Simulation summary

- AlN(10-10), with one NH2 on each top Al and one H on each top N, band of the torsion of NH2 bonded to Al (mixed with the wag of NH2 bonded to Al; rock of NH2 bonded to Al; one mode per cell) at the reacting site before the step N-H* + HfCl4 → N-HfCl3* + HCl, 0.9 nm² cell: r²SCAN+rVV10 (remark: less sure, as it couples to atoms that were held) harmonic frequency ω 621 1/cm, harmonic wavenumber with deuterium substituted for hydrogen 477 1/cm
- near-interface Si dangling bond with three O neighbours in SiO2 on the polar 4H-SiC surfaces, 4.6 Å into the amorphous SiO2 from interface 1, the Si face, (0001), of 4H-SiC against SiO2, total charge 0, reaction: Si-H + H2S → Si-SH + H2: r²SCAN+rVV10 + transition-state theory with a kT/h prefactor (remark: one path at one site in one model; an end point may not be fully relaxed; the path dips below its end; the products have a lower arrangement; not checked against measurements) log10 of the ZPE-corrected reverse rate constant in s⁻¹ at 125 °C -15.6, log10 of the ZPE-corrected reverse rate constant in s⁻¹ at 400 °C -3.7
- the gas-phase ligand exchange MoO2(acac)2 + BH3 → MoH(O)2(acac) + BH2OC(CH3)(CHC(CH3)(O)), acac: acetylacetonate: ωB97M-V//ωB97X-D3(BJ) (ωB97X-V for some structures) (remark: not checked against measurements) enthalpy of the singlet transition state for step 1 of 2 relative to the separated reactants at 298 K -20.1 kJ mol⁻¹
- the reaction N2O* → NO* + N* on Ir(111) precovered with 7.8 CO per nm², 1.03 nm² cell: optB88-vdW//rev-vdW-DF2 (remark: the same calculation in rev-vdW-DF2 missed its lab check on clean surfaces' barriers; the layer rearranges into a higher form than its reference, and a lower one may exist; the barrier may be too high, as the path starts above the reactants' lowest state) intrinsic activation energy of the surface step, from the adsorbed reactant 0.61 eV
- otherwise hydrogen-terminated Si(111) surface, band of the bend of SiH bonded to three Si (2 modes per cell) at the reacting site after the step BH3(g) → BH2* + H* (at two neighbouring top atoms (bare Si and bare Si)), 1.2 nm² surface cell: r²SCAN+rVV10 (remark: the product may have lower forms) ω_harm (intensity-weighted mean) 630 1/cm, harmonic wavenumber with deuterium substituted for hydrogen 470 1/cm
- β-Ga2O3:I (C2/m) with [I] = 3.2×10²¹ cm⁻³ (5.56% of the O sites), periodic array of neutral dopants, site next to 3 Ga (1 tetrahedral), undoped r2SCAN lattice, no SOC: TASK on r²SCAN geometries (remark: not checked against measurements) spectral weight of the band crossing EF after unfolding 60 %, I character of the band at the Fermi surface 1.9 %, replaced-atom character of the undoped band at the Fermi surface 3.0 %
- rhombohedral InGaZnO4 (R3m) with P substituting for 11.1% of the Zn (1.4×10²¹ dopants per cm³), crystalline, Ga and Zn in distinct layers, ordered neutral dopants, lattice constants fixed at pristine r2SCAN values, dopant site symmetry m, SOC neglected: TASK on r²SCAN geometries (remark: not checked against measurements; the host is distorted throughout the cell; another form is close in energy, and other methods may prefer it) Fermi level position above the CBM 1.021 eV
- threefold-coordinated Si site (two Si neighbors, one O neighbor) with H added to its dangling bond near the HfSiO4/Si(001) boundary, distance from interface 2 0.6 Å, within Si, underside (001) face adjoining HfSiO4: hybrid DFT (HSE06) (remark: one site in one model; a lower structure may be missing; this method missed its lab check) H binding energy at fixed charge state q = 0 (free-atom reference, positive = bound) 3.49 eV, binding energy relative to an isolated H atom with the Fermi level at the Si valence band maximum (positive = bound) 3.12 eV, Eb vs. free H atom (EF at Si midgap, positive if bound) 3.49 eV, energy gained on binding a free hydrogen atom when the Fermi level lies at the conduction band minimum of silicon 3.49 eV
- dissociation of adsorbed SiH2I2 into adsorbed SiHI2 and adsorbed H on Ni-terminated δ-Ni2Si(100), axes ordered b < a < c, at a CO precoverage of 5.7 nm⁻², supercell area of 1.05 nm²: harmonic transition-state theory on r²SCAN+rVV10//rev-vdW-DF2 (remark: the same calculation in rev-vdW-DF2 missed its lab check on clean surfaces' barriers; the layer rearranges into a higher form than its reference, and a lower one may exist; no saddle was found on the path) log10 of the reverse reaction rate per site in s⁻¹ at unit coverages and 300 °C 9.9, log₁₀ of the reaction probability per gas-surface collision at 300 °C, without blocking by the layer 0.0
- aqueous-phase attack of the HF2⁻ ion that cleaves the Si–N bond of Si(NH2)3-NH2 (a cluster representing silicon nitride), etchant 1 mol dm⁻³, 1 additional explicit solvent water, associative mechanism: ωB97M-V/C-PCM//B3LYP-D4 (remark: this method missed its lab check; with so few waters the barrier may be far off; ωB97M-V's Si-N barriers are far below those from measured etch rates) Gibbs free energy of activation ΔG‡ at 25 °C for the greatest climb from the reactants or any previously reached minimum 66.7 kJ mol⁻¹, log10 of the Eyring rate constant per bond (s⁻¹) at 25 °C and 1 M etchant 1.1
- the reaction Al(Me-amd)(CH3)2* → Al(Me-amd)(CH3)* + CH3* on Al-terminated NiAl(100), Me-amd: N,N'-dimethylacetamidinate: rev-vdW-DF2 (remark: this method puts whole depositions too far uphill) energy change of the surface reaction, each species adsorbed on its own -0.53 eV
- (0001)-oriented β-Si3N4 with surface concentrations of 6.0 × 10¹⁴ NH2/cm² and 6.0 × 10¹⁴ NH/cm², Ta atom (in Cl4Ta; bonded to 4 Cl, and to N of the surface) of the adsorbed product of the step N-H* + TaCl5 → N-TaCl4* + HCl, surface coverage 0.67 nm⁻²: HSE06 ΔSCF on r²SCAN+rVV10 geometries (remark: not checked against measurements; the product may have lower forms; less sure for a transition metal in a compound) Ta 4f7/2 CLS relative to Ta coordinated to 5 Cl in an isolated TaCl5 molecule -4.55 eV